Computed values

formula	system	method	remark	Ga 1s XPS binding energy shift (initial-state approximation) referenced to the mean of all Ga sites in the defect-free film [eV]	Ga 1s binding energy shift in the initial-state approximation, relative to the same atom without the defect [eV]
amorphous InGaZnO4 (cooled at 270 K/ps)	Ga atom (bonded to 4 O; 3.45 Å from the defect) at interstitial H (charge -1; as a hydroxyl; nearest metals Zn at 2.4 Å, Zn at 2.4 Å, In at 2.5 Å, Ga at 2.6 Å and In at 2.6 Å)	r2SCAN meta-GGA	not checked against measurements; a learned potential made the glass; metals trap two of the electrons, and in HSE06 such forms are almost never as stable as charge +1; without the cell's charged background, about 0.2 eV higher per unit of positive charge; with the core hole its sign may differ	-0.46	-0.25